Relaxed structures from a DFT study of a Ga vacancy near the interface of HfO2 on GaAs(110)

They can include metastable forms and reference structures, such as a clean host or a free molecule. Learned potentials proposed many of the starting structures, and made any amorphous part.

A periodic cell (As48Ga47H4Hf39O78, charge -3), relaxed in r2SCAN:
216
Lattice="11.3358 0 0 0 12.0234 0 -0.0142 0.5917 27.5038" pbc="T T T"
As 7.051 0.118 0.026
Ga 8.216 2.263 0.165
As 1.24 0.015 0.287
As 6.899 4.372 0.315
Ga 2.702 1.956 0.384
As 1.282 4.035 0.4
Ga 8.697 10.384 0.509
Ga 8.469 6.205 0.64
As 1.361 8.187 0.671
As 7.306 8.354 0.702
Ga 2.498 6.083 0.787
As 4.118 10.228 2.114
Ga 5.732 0.065 2.211
As 9.803 2.192 2.23
Ga 0.028 0.241 2.311
As 4.257 2.099 2.36
Ga 11.282 4.116 2.426
Ga 5.578 4.178 2.402
As 4.284 6.238 2.456
Ga 5.594 8.367 2.523
As 9.945 6.18 2.559
Ga 11.306 8.224 2.594
As 9.973 10.263 2.571
As 7.064 0.181 4.337
Ga 8.481 2.175 4.303
Ga 2.946 10.257 4.255
As 1.431 0.201 4.385
Ga 2.9 2.155 4.39
As 1.457 4.167 4.387
As 7.046 4.166 4.407
Ga 2.847 6.209 4.439
Ga 8.454 6.171 4.481
As 1.479 8.242 4.512
As 7.083 8.205 4.484
Ga 8.482 10.228 4.485
As 9.927 2.189 6.333
Ga 0.035 0.196 6.402
Ga 5.686 0.172 6.351
As 4.266 2.173 6.446
Ga 0.028 4.184 6.369
Ga 5.668 4.183 6.426
As 9.936 6.191 6.45
As 4.237 10.217 6.394
As 4.27 6.2 6.467
Ga 0.03 8.204 6.474
Ga 5.67 8.226 6.459
As 9.948 10.209 6.475
Ga 8.522 2.188 8.341
Ga 2.853 2.17 8.443
As 1.462 4.196 8.372
As 7.093 4.187 8.439
Ga 8.518 6.196 8.443
Ga 2.849 10.22 8.414
As 7.116 12.192 8.362
As 1.413 0.187 8.472
Ga 2.873 6.203 8.474
As 1.447 8.194 8.493
As 7.099 8.213 8.467
Ga 8.554 10.197 8.481
As 9.983 2.207 10.333
Ga 5.687 12.195 10.338
Ga 0.075 4.204 10.357
Ga 5.644 4.184 10.431
As 9.94 6.179 10.448
Ga 5.663 8.242 10.449
As 4.247 2.161 10.473
As 4.269 6.215 10.515
Ga 0.068 8.151 10.517
As 4.206 10.223 10.46
As 10.004 10.168 10.507
Ga 0.039 12.213 10.528
As 7.283 12.19 12.22
Ga 8.514 2.28 12.254
As 1.535 4.175 12.329
As 7.042 4.195 12.437
Ga 8.402 6.217 12.359
As 7.038 8.236 12.458
Ga 8.588 10.13 12.5
Ga 2.755 10.214 12.49
Ga 2.929 2.134 12.578
Ga 2.989 6.149 12.646
As 1.464 8.119 12.573
As 1.376 12.236 12.642
Ga 5.687 12.107 13.956
As 10.034 2.337 14.208
Ga 0.007 4.499 14.154
As 9.682 6.237 14.416
Ga 11.189 8.194 14.432
As 4.167 10.231 14.413
Ga 5.713 4.16 14.531
Ga 5.661 8.247 14.511
As 4.349 2.069 14.575
Ga 11.141 12.225 14.645
As 9.804 10.192 14.689
As 4.314 6.182 14.751
H 8.983 2.405 15.295
O 1.187 5.07 15.42
O 6.507 11.675 15.607
H 6.609 8.476 15.729
O 7.044 4.118 15.953
O 0.409 8.018 16.326
O 0.094 0.708 16.524
Hf 4.38 11.912 16.645
Hf 8.343 5.62 16.75
Hf 1.568 6.251 16.849
O 8.669 7.9 17.22
O 9.085 3.822 17.312
O 6.537 6.294 17.416
Hf 10.254 9.073 17.36
Hf 7.256 11.616 17.403
O 3.084 1.178 17.478
O 5.858 1.193 17.474
O 2.753 10.739 17.499
Hf 6.93 2.866 17.625
O 3.231 7.484 17.637
O 8.521 1.324 17.667
Hf 10.396 2.326 17.682
O 2.89 4.917 17.727
O 5.091 3.775 17.827
O 5.387 10.507 17.781
O 9.013 10.681 17.837
O 0.215 5.523 18.035
Hf 4.649 5.94 18.02
Hf 1.297 12.165 18.082
O 1.082 2.452 18.216
Hf 3.215 3.009 18.397
Hf 3.716 9.279 18.52
O 8.714 5.952 18.748
O 0.12 10.384 18.67
Hf 7.414 7.576 18.941
O 10.8 0.902 19.141
O 10.626 7.933 19.066
O 5.288 7.76 19.206
O 7.245 11.799 19.494
O 7.175 3.211 19.656
O 10.425 3.445 19.687
Hf 10.55 5.93 19.655
Hf 9.306 11.689 19.676
O 2.175 9.055 19.883
O 7.709 9.297 19.853
O 1.935 0.663 19.997
O 4.351 2.135 20.024
O 4.991 5.222 19.951
O 2.263 3.738 20.059
O 4.219 10.372 20.243
Hf 0.189 9.123 20.402
Hf 0.73 2.398 20.472
Hf 6.295 10.468 20.687
O 7.262 6.835 20.83
O 8.944 1.251 21
Hf 5.546 3.433 20.968
Hf 8.786 3.401 20.965
O 0.684 6.398 21.014
O 10.176 10.582 21.102
O 9.423 5.292 21.232
Hf 3.507 0.554 21.252
Hf 5.277 6.746 21.305
O 3.308 7.036 21.375
Hf 2.259 5.175 21.56
O 5.451 12.129 21.598
O 10.057 8.033 21.711
O 5.333 8.792 21.847
Hf 3.153 9.129 21.805
O 0.175 1.282 22.114
O 0.896 3.691 22.113
O 7.237 4.361 22.12
O 4.142 4.323 22.215
O 1.16 8.898 22.247
O 7.594 10.898 22.302
O 2.958 1.861 22.577
Hf 8.193 6.293 22.609
O 3.082 11.043 22.606
O 5.963 2.338 22.692
Hf 9.22 9.572 22.793
Hf 9.684 0.873 22.922
O 9.34 3 22.867
Hf 0.211 7.253 23.127
O 5.899 6.492 23.204
O 7.731 8.288 23.327
O 1.793 5.888 23.368
Hf 6.284 12.302 23.4
O 10.002 6.037 23.625
Hf 0.922 2.448 23.801
O 10.016 11.141 23.845
O 3.573 8.593 23.858
Hf 5.735 8.635 23.941
Hf 4.247 3.081 23.962
Hf 7.64 3.209 24.05
O 7.925 1.159 24.072
O 10.275 8.589 24.211
O 5.554 10.613 24.19
O 4.678 1.031 24.522
O 7.834 5.348 24.507
O 10.689 1.46 24.635
Hf 3.417 11.519 24.592
O 1.703 12.541 24.674
O 2.447 3.266 24.8
O 4.041 5.073 24.791
O 0.193 4.225 24.885
O 5.944 3.543 25.018
O 0.865 7.235 25.171
Hf 2.065 5.321 25.312
Hf 5.849 5.689 25.26
O 0.972 9.898 25.299
Hf 9.852 5.108 25.422
Hf 0.011 11.718 25.523
O 5.771 7.623 25.601
Hf 2.575 8.644 25.736
O 8.832 3.401 25.809
O 3.597 10.272 26.059
Hf 10.771 8.582 26.153
O 3.123 6.797 26.423
O 9.71 6.817 26.583
O 10.018 10.424 26.634
H 3.807 2.63 26.784
H 6.404 8.956 27.003

A periodic cell (As48Ga47H4Hf39O78, charge -2, net moment 1 μB), relaxed in r2SCAN:
216
Lattice="11.3358 0 0 0 12.0234 0 -0.0142 0.5917 27.5038" pbc="T T T"
As 7.035 0.114 0.03
Ga 8.184 2.267 0.144
As 1.157 0.188 0.337
As 6.876 4.375 0.313
As 1.281 4.029 0.42
Ga 2.8 2.035 0.466
Ga 8.682 10.38 0.507
Ga 8.454 6.194 0.648
As 1.322 8.175 0.667
As 7.294 8.351 0.694
Ga 2.508 6.089 0.789
As 4.095 10.267 2.131
Ga 5.746 0.069 2.23
As 9.787 2.204 2.228
Ga 11.326 0.247 2.438
As 4.289 2.114 2.429
Ga 5.59 4.205 2.419
Ga 11.281 4.118 2.452
As 4.271 6.25 2.468
Ga 5.566 8.38 2.503
As 9.929 6.174 2.566
Ga 11.295 8.217 2.61
As 9.955 10.255 2.575
Ga 8.471 2.175 4.317
Ga 2.938 10.255 4.284
As 1.433 0.207 4.441
As 7.056 0.182 4.354
Ga 2.887 2.175 4.431
As 1.445 4.179 4.408
As 7.042 4.175 4.419
Ga 2.836 6.221 4.458
Ga 8.437 6.184 4.49
As 1.464 8.248 4.524
As 7.053 8.217 4.472
Ga 8.467 10.227 4.501
As 9.911 2.197 6.345
Ga 0.009 0.201 6.441
Ga 5.673 0.176 6.369
Ga 0.007 4.195 6.386
Ga 5.657 4.189 6.442
As 4.226 10.222 6.411
As 4.257 2.179 6.47
As 4.258 6.205 6.477
As 9.915 6.203 6.456
Ga 0.015 8.21 6.491
Ga 5.657 8.23 6.467
As 9.931 10.211 6.486
Ga 8.503 2.195 8.355
As 1.443 4.203 8.381
As 7.077 4.194 8.45
Ga 2.83 10.224 8.429
As 7.101 12.197 8.373
As 1.397 0.192 8.492
Ga 2.833 2.178 8.463
Ga 2.857 6.208 8.486
Ga 8.5 6.203 8.454
As 1.431 8.198 8.502
As 7.082 8.217 8.473
Ga 8.535 10.201 8.495
As 9.965 2.213 10.341
Ga 5.667 12.201 10.347
Ga 0.055 4.209 10.367
Ga 5.624 4.189 10.441
As 4.229 2.167 10.485
As 4.251 6.219 10.523
As 9.921 6.185 10.455
Ga 0.048 8.155 10.525
Ga 5.642 8.246 10.456
As 4.188 10.228 10.468
As 9.986 10.172 10.515
Ga 0.017 12.218 10.544
As 7.265 12.195 12.224
Ga 8.493 2.285 12.26
As 1.515 4.179 12.335
As 7.023 4.2 12.443
Ga 8.381 6.222 12.365
As 7.018 8.24 12.464
Ga 8.565 10.133 12.505
Ga 2.734 10.218 12.496
Ga 2.907 2.139 12.588
As 1.446 8.123 12.575
As 1.358 12.24 12.649
Ga 2.968 6.153 12.654
Ga 5.664 12.112 13.955
As 10.013 2.34 14.213
Ga 11.321 4.502 14.157
As 9.663 6.242 14.418
Ga 11.171 8.198 14.43
As 4.147 10.235 14.418
Ga 5.691 4.165 14.534
Ga 5.642 8.252 14.518
As 4.329 2.074 14.582
Ga 11.12 12.228 14.644
As 9.784 10.195 14.691
As 4.294 6.188 14.758
H 8.962 2.406 15.299
O 1.165 5.067 15.425
O 6.485 11.682 15.607
H 6.59 8.482 15.735
O 7.023 4.124 15.956
O 0.395 8.022 16.325
O 0.075 0.714 16.525
Hf 4.362 11.92 16.642
Hf 8.324 5.622 16.748
Hf 1.554 6.256 16.844
O 8.652 7.904 17.22
O 9.066 3.826 17.315
O 6.521 6.301 17.422
Hf 10.237 9.074 17.353
Hf 7.236 11.621 17.399
O 3.068 1.184 17.483
O 5.842 1.197 17.478
O 2.732 10.746 17.498
Hf 6.914 2.87 17.624
O 3.218 7.491 17.639
O 8.509 1.325 17.671
Hf 10.379 2.33 17.672
O 2.875 4.921 17.726
O 5.076 3.779 17.837
O 5.369 10.513 17.785
O 8.989 10.678 17.833
O 0.207 5.529 18.04
Hf 4.631 5.945 18.018
Hf 1.282 12.177 18.08
O 1.066 2.458 18.216
Hf 3.197 3.017 18.396
Hf 3.699 9.288 18.513
O 8.7 5.958 18.748
O 0.088 10.399 18.678
Hf 7.402 7.581 18.937
O 10.786 0.916 19.142
O 10.613 7.937 19.064
O 5.272 7.765 19.215
O 7.235 11.802 19.496
O 7.155 3.216 19.658
O 10.41 3.454 19.687
Hf 10.535 5.933 19.652
Hf 9.3 11.686 19.657
O 2.155 9.062 19.881
O 7.693 9.296 19.869
O 1.915 0.668 20.001
O 4.33 2.138 20.035
O 4.957 5.225 19.961
O 2.242 3.743 20.06
O 4.198 10.383 20.24
Hf 0.168 9.133 20.395
Hf 0.711 2.403 20.468
Hf 6.277 10.478 20.679
O 7.245 6.833 20.826
O 8.929 1.255 20.993
Hf 5.525 3.44 20.967
Hf 8.768 3.403 20.954
O 0.661 6.394 21.027
O 10.152 10.587 21.103
O 9.402 5.292 21.231
Hf 3.488 0.556 21.25
Hf 5.259 6.766 21.29
O 3.287 7.04 21.387
Hf 2.245 5.174 21.56
O 5.431 12.129 21.608
O 10.032 8.031 21.707
O 5.307 8.805 21.849
Hf 3.129 9.135 21.794
O 0.158 1.283 22.118
O 0.888 3.687 22.123
O 7.217 4.359 22.12
O 4.113 4.304 22.224
O 1.136 8.902 22.247
O 7.576 10.901 22.313
O 2.932 1.844 22.599
Hf 8.173 6.288 22.598
O 3.055 11.042 22.599
O 5.949 2.337 22.699
Hf 9.194 9.564 22.777
Hf 9.659 0.888 22.901
O 9.321 2.999 22.866
Hf 0.191 7.253 23.116
O 5.873 6.495 23.196
O 7.71 8.285 23.323
O 1.773 5.89 23.373
Hf 6.269 12.298 23.405
O 9.983 6.037 23.621
Hf 0.916 2.439 23.799
O 10.021 11.143 23.828
O 3.549 8.61 23.866
Hf 5.722 8.637 23.934
Hf 4.227 3.074 23.963
Hf 7.605 3.206 24.033
O 7.913 1.157 24.073
O 10.244 8.593 24.21
O 5.531 10.612 24.204
O 4.663 1.029 24.533
O 7.812 5.343 24.499
O 10.68 1.451 24.642
Hf 3.409 11.512 24.578
O 1.684 12.519 24.704
O 2.431 3.252 24.825
O 4.016 5.071 24.79
O 0.176 4.219 24.895
O 5.922 3.546 25.023
Hf 5.826 5.692 25.242
O 0.838 7.238 25.175
Hf 2.044 5.314 25.305
O 0.945 9.886 25.283
Hf 9.823 5.099 25.405
Hf 11.295 11.662 25.441
O 5.738 7.625 25.596
Hf 2.561 8.64 25.718
O 8.807 3.394 25.806
Hf 10.742 8.553 26.148
O 3.537 10.294 26.076
O 3.096 6.798 26.425
O 9.692 6.794 26.585
O 10.008 10.425 26.626
H 3.831 2.614 26.805
H 6.413 8.951 26.98

A periodic cell (As48Ga47H4Hf39O78, charge -2, net moment 1 μB), relaxed in r2SCAN:
216
Lattice="11.3358 0 0 0 12.0234 0 -0.0142 0.5917 27.5038" pbc="T T T"
As 7.009 0.106 0.033
Ga 8.139 2.26 0.14
As 6.845 4.368 0.296
As 1.395 3.805 0.431
Ga 2.777 1.681 0.545
Ga 8.659 10.381 0.528
Ga 8.473 6.142 0.645
As 1.141 11.759 0.575
As 7.31 8.325 0.679
Ga 2.635 5.857 0.819
As 0.887 7.557 0.775
Ga 0.877 9.53 2.089
As 9.713 2.368 2.222
As 4.165 10.261 2.231
Ga 5.788 0.089 2.255
As 4.309 2.091 2.445
Ga 5.604 4.191 2.418
Ga 11.294 4.201 2.385
As 10.113 6.335 2.404
Ga 11.144 0.439 2.452
As 4.333 6.27 2.476
Ga 5.653 8.396 2.527
As 9.945 10.358 2.579
Ga 8.472 2.246 4.336
As 7.117 0.209 4.362
As 1.421 0.301 4.412
Ga 2.889 2.252 4.434
As 1.463 4.275 4.362
As 7.087 4.258 4.397
Ga 8.577 6.251 4.389
Ga 2.816 6.362 4.398
As 1.525 8.467 4.365
Ga 3.051 10.386 4.408
As 7.12 8.227 4.488
Ga 8.515 10.238 4.534
As 9.944 2.275 6.341
Ga 0.051 0.286 6.433
Ga 5.747 0.275 6.384
Ga 0.051 4.269 6.356
Ga 5.675 4.292 6.409
As 4.247 6.292 6.44
As 9.988 6.288 6.404
Ga 0.072 8.323 6.359
As 4.297 2.259 6.454
Ga 5.694 8.278 6.465
As 4.329 10.323 6.485
As 9.972 10.292 6.499
As 7.154 0.249 8.39
Ga 8.541 2.274 8.352
As 1.477 4.254 8.364
As 7.106 4.272 8.42
Ga 8.55 6.271 8.408
As 1.455 8.258 8.43
Ga 2.862 10.28 8.444
As 1.433 0.251 8.489
Ga 2.876 2.235 8.453
Ga 2.877 6.269 8.467
As 7.118 8.271 8.471
Ga 8.566 10.258 8.497
As 9.993 2.262 10.342
Ga 5.656 4.24 10.42
Ga 0.088 4.253 10.35
As 9.951 6.226 10.428
Ga 5.698 12.244 10.351
Ga 0.044 0.241 10.534
As 4.263 2.213 10.48
As 4.272 6.264 10.509
Ga 0.076 8.198 10.474
Ga 5.67 8.284 10.451
As 10.014 10.215 10.514
As 4.218 10.268 10.479
As 7.284 12.218 12.239
Ga 8.514 2.31 12.258
As 1.541 4.207 12.323
Ga 8.408 6.246 12.346
As 7.044 4.227 12.432
As 1.459 8.143 12.548
As 7.041 8.261 12.463
Ga 2.747 10.239 12.492
Ga 8.589 10.155 12.504
Ga 2.931 2.167 12.58
Ga 2.99 6.181 12.644
As 1.379 12.267 12.645
Ga 5.67 12.121 13.962
Ga 0.003 4.504 14.142
As 10.036 2.346 14.213
As 9.672 6.237 14.414
Ga 11.185 8.191 14.417
As 4.155 10.238 14.416
Ga 5.7 4.167 14.519
Ga 5.66 8.259 14.518
As 4.335 2.083 14.588
Ga 11.137 12.229 14.639
As 9.807 10.193 14.693
As 4.311 6.194 14.757
H 8.99 2.423 15.305
O 1.182 5.062 15.417
O 6.475 11.665 15.62
H 6.598 8.493 15.743
O 7.017 4.106 15.958
O 0.393 7.997 16.324
O 0.066 0.694 16.533
Hf 4.356 11.892 16.65
Hf 8.315 5.595 16.743
Hf 1.532 6.228 16.858
O 8.642 7.879 17.22
O 9.048 3.797 17.327
Hf 10.23 9.044 17.346
O 6.507 6.273 17.426
Hf 7.226 11.595 17.409
O 3.056 1.152 17.488
O 5.831 1.171 17.492
O 2.717 10.713 17.501
Hf 6.903 2.844 17.627
O 3.199 7.457 17.65
O 8.499 1.294 17.68
Hf 10.367 2.302 17.682
O 2.858 4.886 17.737
O 5.065 3.749 17.848
O 5.355 10.485 17.803
O 8.97 10.639 17.839
O 0.175 5.471 18.03
Hf 4.614 5.91 18.02
Hf 1.269 12.147 18.084
O 1.058 2.416 18.233
Hf 3.185 2.98 18.407
Hf 3.676 9.258 18.518
O 8.686 5.934 18.742
O 0.067 10.366 18.683
Hf 7.389 7.55 18.933
O 10.624 7.89 19.047
O 10.774 0.878 19.149
O 5.252 7.734 19.222
O 7.224 11.767 19.509
Hf 10.516 5.887 19.649
O 7.138 3.168 19.665
O 10.395 3.401 19.697
Hf 9.291 11.647 19.661
O 2.134 9.02 19.889
O 7.676 9.256 19.884
O 1.898 0.615 20.016
O 4.916 5.183 19.974
O 4.307 2.087 20.056
O 2.223 3.691 20.073
O 4.163 10.351 20.252
Hf 0.145 9.091 20.393
Hf 0.696 2.349 20.483
Hf 6.251 10.441 20.674
O 7.219 6.783 20.816
O 8.919 1.196 21.016
Hf 8.751 3.338 20.963
Hf 5.504 3.395 20.978
O 0.642 6.325 21.032
O 10.132 10.545 21.108
O 9.366 5.236 21.212
Hf 3.463 0.501 21.276
Hf 5.233 6.743 21.276
O 3.259 6.998 21.404
Hf 2.237 5.116 21.573
O 5.405 12.072 21.628
O 10.012 7.981 21.674
Hf 3.097 9.094 21.802
O 5.272 8.773 21.861
O 0.143 1.223 22.139
O 0.875 3.625 22.14
O 7.192 4.293 22.117
O 4.085 4.231 22.245
O 1.107 8.85 22.252
O 7.532 10.83 22.328
O 2.89 1.784 22.628
Hf 8.139 6.226 22.582
O 3.036 10.99 22.642
O 5.92 2.274 22.713
Hf 9.168 9.515 22.759
Hf 9.649 0.825 22.93
O 9.3 2.946 22.884
Hf 0.167 7.176 23.09
O 5.839 6.445 23.182
O 7.686 8.225 23.319
O 1.751 5.819 23.379
Hf 6.241 12.227 23.425
O 9.955 5.964 23.582
Hf 0.906 2.371 23.814
O 9.996 11.075 23.845
O 3.506 8.554 23.883
Hf 5.714 8.578 23.937
Hf 4.201 3.007 23.979
Hf 7.566 3.137 24.028
O 7.887 1.091 24.077
O 10.21 8.512 24.166
O 5.497 10.546 24.254
O 4.636 0.959 24.543
O 7.774 5.28 24.475
Hf 3.392 11.432 24.636
O 10.669 1.387 24.674
O 3.983 5.01 24.814
O 1.667 12.433 24.771
O 2.414 3.176 24.86
O 0.156 4.157 24.902
O 5.891 3.485 25.037
Hf 5.801 5.633 25.239
O 0.808 7.177 25.155
Hf 2.006 5.23 25.322
Hf 9.776 5.029 25.362
O 0.869 9.799 25.399
Hf 11.268 11.618 25.523
O 5.704 7.565 25.593
Hf 2.504 8.532 25.685
O 8.766 3.333 25.793
Hf 10.639 8.508 26.104
O 3.433 10.188 26.138
O 3.057 6.742 26.452
O 9.625 6.709 26.506
O 9.93 10.361 26.622
H 3.726 2.159 26.82
H 6.379 8.98 27.002

A periodic cell (As48Ga47H4Hf39O78, charge -1), relaxed in r2SCAN:
216
Lattice="11.3358 0 0 0 12.0234 0 -0.0142 0.5917 27.5038" pbc="T T T"
As 1.004 0.245 0.167
Ga 8.248 2.317 0.159
Ga 3.11 11.12 0.214
As 6.912 4.427 0.323
Ga 8.696 10.426 0.495
Ga 8.451 6.266 0.733
As 1.289 7.919 0.715
As 7.28 8.412 0.69
As 2.154 3.432 0.812
Ga 2.562 5.878 0.909
Ga 5.734 0.304 2.107
As 9.869 2.256 2.183
Ga 11.32 0.232 2.308
As 4.079 2.485 2.272
As 4.192 10.413 2.323
Ga 0.23 4.029 2.399
Ga 5.641 4.37 2.458
As 10.036 6.108 2.549
As 4.31 6.385 2.522
Ga 5.624 8.437 2.492
Ga 11.264 8.221 2.636
As 9.944 10.265 2.57
As 7.025 0.339 4.273
Ga 8.527 2.283 4.267
As 1.393 0.339 4.366
Ga 2.871 2.311 4.423
As 7.072 4.25 4.437
Ga 2.814 10.369 4.37
As 1.45 4.295 4.499
Ga 8.497 6.232 4.457
Ga 2.868 6.316 4.506
As 1.447 8.315 4.533
As 7.076 8.287 4.464
Ga 8.432 10.323 4.456
Ga 5.683 0.262 6.333
As 9.905 2.278 6.331
Ga 0.004 0.288 6.402
As 4.26 2.248 6.44
Ga 5.666 4.254 6.447
Ga 11.313 4.286 6.43
As 4.243 10.294 6.385
As 4.274 6.272 6.507
As 9.901 6.294 6.466
Ga 5.668 8.287 6.458
Ga 11.326 8.304 6.494
As 9.902 10.314 6.451
As 7.096 0.235 8.348
Ga 8.497 2.255 8.343
Ga 2.828 2.237 8.441
As 1.439 4.263 8.392
Ga 2.834 10.287 8.41
As 1.394 0.25 8.453
As 7.076 4.253 8.452
Ga 2.845 6.27 8.497
Ga 8.485 6.271 8.459
As 1.425 8.267 8.49
As 7.079 8.289 8.467
Ga 8.536 10.27 8.483
Ga 5.661 0.224 10.328
As 9.964 2.256 10.323
Ga 5.616 4.235 10.438
Ga 0.051 4.253 10.372
As 9.921 6.23 10.448
Ga 5.636 8.294 10.449
As 4.185 10.274 10.449
Ga 0.018 0.239 10.515
As 4.223 2.212 10.465
As 4.247 6.268 10.522
Ga 0.045 8.202 10.517
As 9.985 10.218 10.499
Ga 8.488 2.313 12.242
As 7.266 12.222 12.201
As 1.514 4.208 12.332
As 7.022 4.231 12.435
Ga 8.38 6.252 12.358
As 7.016 8.267 12.452
Ga 2.727 10.246 12.475
Ga 8.565 10.157 12.493
Ga 2.907 2.17 12.577
As 1.442 8.15 12.566
As 1.357 12.269 12.619
Ga 2.965 6.182 12.651
Ga 5.669 12.134 13.934
Ga 11.314 4.507 14.149
As 10.011 2.345 14.196
As 9.658 6.248 14.417
Ga 11.168 8.202 14.422
As 4.152 10.253 14.387
Ga 5.69 4.181 14.526
Ga 5.643 8.267 14.508
As 4.332 2.091 14.57
Ga 11.114 12.221 14.601
As 9.774 10.195 14.685
As 4.29 6.205 14.755
H 8.951 2.409 15.274
O 1.161 5.051 15.422
O 6.485 11.684 15.591
H 6.593 8.49 15.728
O 7.02 4.127 15.958
O 0.406 8.011 16.32
O 0.082 0.69 16.482
Hf 4.386 11.9 16.616
Hf 8.332 5.605 16.751
Hf 1.569 6.24 16.831
O 8.669 7.861 17.241
O 9.075 3.808 17.297
O 3.076 1.161 17.439
Hf 10.253 9.035 17.361
Hf 7.264 11.602 17.374
O 5.852 1.172 17.481
O 6.528 6.286 17.451
O 2.746 10.713 17.48
O 8.51 1.307 17.618
Hf 10.38 2.295 17.609
Hf 6.919 2.849 17.613
O 3.243 7.472 17.649
O 2.888 4.899 17.711
O 5.086 3.768 17.843
O 5.385 10.479 17.755
O 9.014 10.651 17.817
O 0.227 5.513 18.035
Hf 4.638 5.918 18.038
Hf 1.295 12.144 18.027
O 1.069 2.439 18.172
Hf 3.206 2.99 18.369
Hf 3.73 9.274 18.492
O 0.1 10.358 18.691
O 8.713 5.912 18.773
Hf 7.426 7.534 18.964
O 10.793 0.882 19.085
O 10.639 7.892 19.077
O 5.28 7.746 19.262
O 7.275 11.752 19.474
Hf 9.341 11.631 19.649
O 7.159 3.18 19.654
O 10.411 3.426 19.664
Hf 10.56 5.881 19.655
O 1.958 0.638 19.921
O 2.196 9.032 19.9
O 7.739 9.256 19.872
O 4.361 2.106 20.002
O 2.251 3.704 20.041
O 4.942 5.199 19.995
O 4.232 10.406 20.21
Hf 0.71 2.346 20.382
Hf 0.19 9.083 20.403
Hf 6.324 10.437 20.67
Hf 8.778 3.358 20.941
O 7.26 6.81 20.867
O 8.952 1.205 20.977
Hf 5.535 3.404 20.974
O 0.692 6.312 21.046
O 10.162 10.509 21.102
Hf 3.581 12.462 21.108
O 9.443 5.241 21.259
Hf 5.257 6.749 21.304
O 3.288 6.991 21.549
Hf 2.235 5.062 21.612
O 5.518 12.118 21.577
O 10.041 7.948 21.736
Hf 3.128 9.104 21.794
O 5.291 8.797 21.883
O 0.185 1.102 21.962
O 0.931 3.513 22.118
O 7.229 4.341 22.112
O 4.105 4.217 22.252
O 1.152 8.844 22.26
O 7.576 10.819 22.32
O 3.028 1.711 22.527
O 3.105 11.011 22.519
Hf 8.22 6.234 22.602
O 5.968 2.319 22.719
O 9.312 2.947 22.844
Hf 9.221 9.531 22.791
Hf 9.701 0.871 22.893
Hf 0.204 7.183 23.131
O 5.826 6.494 23.22
O 1.674 5.704 23.435
O 7.748 8.23 23.367
Hf 6.311 12.282 23.397
Hf 1.225 1.994 23.573
O 10.036 5.916 23.715
O 9.993 11.118 23.839
Hf 5.799 8.595 23.944
Hf 4.243 3.015 23.977
Hf 7.633 3.193 24.05
O 3.555 8.888 24.013
O 7.948 1.13 24.077
O 10.279 8.532 24.208
O 5.635 10.58 24.285
O 4.645 0.921 24.459
O 10.858 1.432 24.522
O 7.748 5.338 24.487
Hf 3.552 11.256 24.534
O 1.799 12.265 24.61
O 2.321 3.22 24.71
O 4.021 4.969 24.831
O 5.929 3.474 25.052
O 0.973 7.317 25.119
Hf 5.803 5.653 25.259
Hf 2.028 5.285 25.386
O 0.945 9.862 25.42
Hf -0.001 11.649 25.488
Hf 9.716 5.203 25.567
O 5.666 7.598 25.606
O 8.816 3.384 25.805
Hf 2.54 8.552 25.835
O 0.2 4.717 25.941
Hf 10.742 8.597 26.151
O 3.441 10.325 26.314
O 3.086 6.709 26.499
O 9.574 6.937 26.612
O 9.94 10.398 26.595
H 6.406 8.912 26.972
H 4.141 0.689 27.086
As 7.053 0.783 27.483
